{"formula": "Ge₂S₃Se", "sg": "P3m1", "xc": "MACE-MPA-0+D3(BJ) (machine-learned potential)", "softest optical mode frequency at q = 0 (negative if unstable) [1/cm]": 16.05}
{"formula": "Li₂TaNbO₆", "sg": "Fm3̄m", "case": "under 2.5 GPa pressure", "xc": "HSE06@PBE", "theoretical min. direct gap [eV]": 3.905}